Crystal; Symmetry; Functional; Result
Fe2Ni2Ir; P2/m; r²SCAN; net magnetic moment μ 0.91 Bohr magnetons per atom
Ta2NbO8; C2/m; r²SCAN; "density 6.61 g/cm3; decomposition energy (negative if stable) 44 meV/atom; E_coh per atom 6.94 eV/atom"